When BiCo₃O₈ (space group C2/m) is calculated with r2SCAN+U, the mean Bader basin volume (Bi) is 14.8 Å³, the mean Bader basin volume (Co) is 6.8 Å³ and the mean Bader basin volume (O) is 13.1 Å³. We ran r2SCAN on La2Rh2Al (space group C2/c) and found that its mean Bader basin volume (La) is 22.6 Å³, its mean Bader basin volume (Rh) is 25.9 Å³ and its mean Bader basin volume (Al) is 14.2 Å³. We ran r2SCAN on CsRbMgPb (space group P2₁/m) and found that its mean Bader basin volume (Cs) is 46.9 Å³, its mean Bader basin volume (Rb) is 35.8 Å³, its mean Bader basin volume (Mg) is 22.3 Å³ and its mean Bader basin volume (Pb) is 81.3 Å³. When LaPd₆Ge₄ (space group P-6m2) is calculated with r2SCAN, the mean Bader basin volume (La) is 20.7 Å³, the mean Bader basin volume (Pd) is 17.4 Å³ and the mean Bader basin volume (Ge) is 15.0 Å³. We ran r2SCAN on Y₂ScCu₄Ge₂Si₂ (space group Immm) and found that its mean Bader basin volume (Y) is 14.4 Å³, its mean Bader basin volume (Sc) is 11.9 Å³, its mean Bader basin volume (Cu) is 14.2 Å³, its mean Bader basin volume (Ge) is 23.5 Å³ and its mean Bader basin volume (Si) is 18.5 Å³. We ran r2SCAN on LaIrGa₂Al₄ (space group P4/mmm) and found that its mean Bader basin volume (La) is 22.8 Å³, its mean Bader basin volume (Ir) is 40.0 Å³, its mean Bader basin volume (Ga) is 26.5 Å³ and its mean Bader basin volume (Al) is 8.6 Å³. When La₂MgSn₉ (space group P4/mmm) is calculated with r2SCAN, the mean Bader basin volume (La) is 23.2 Å³, the mean Bader basin volume (Mg) is 7.9 Å³ and the mean Bader basin volume (Sn) is 29.9 Å³. We ran r2SCAN on NbRhIrZn (space group F-43m) and found that its mean Bader basin volume (Nb) is 12.1 Å³, its mean Bader basin volume (Rh) is 16.6 Å³, its mean Bader basin volume (Ir) is 19.8 Å³ and its mean Bader basin volume (Zn) is 10.9 Å³.